Computed values

Task: estimate the DFT (LDA) result for CdInPSe (R3m).
Answer: volume per atom 26 A^3/atom

Q: What does DFT-r2SCAN give for Sc<sub>2</sub>SnAs (R-3m, #166)?
A: The volume per atom is 23 A^3/atom.

Task: estimate the optB86b-vdW result for cobalt monosilicide (Pnma, #62) (-0.5% uniaxial strain along [010]).
Answer: volume per atom 12 A^3/atom

Q: What does DFT-HSE06 give for Ca<sub>2</sub>Pd<sub>2</sub>CoNiP<sub>4</sub> (C222, #21)?
A: The volume per atom is 16 A^3/atom.

Q: What does MACE-MPA-0 (machine-learned potential) give for Sr3MgCo2O6 (C2) (remark: not the ground state)?
A: The volume per atom is 16 A^3/atom.

Task: estimate the r²SCAN+D3(BJ)-ATM result for CrB-type yttrium monosilicide (-1.6% uniaxial strain along [100]).
Answer: volume per atom 21 A^3/atom

Q: What does DFT-r2SCAN give for In<sub>2</sub>Al<sub>4</sub>N<sub>3</sub>Sb<sub>3</sub> (P3m1, #156)?
A: The volume per atom is 21 A^3/atom.

Task: estimate the DFT-PBEsol result for Tl<sub>3</sub>TeBr (C2/m, #12).
Answer: volume per atom 35 A^3/atom